- Rb2Pd3S4 [#70]: phonons at Γ and the response to a field (r2SCAN) DC dielectric constant specified in the AMSET settings 9.5, effective polar-optical-phonon (POP) energy 12 meV
- D8m pentatungsten trisilicide: DFT (r2SCAN) r.m.s. velocity on the Fermi surface 4.02 10⁵ m/s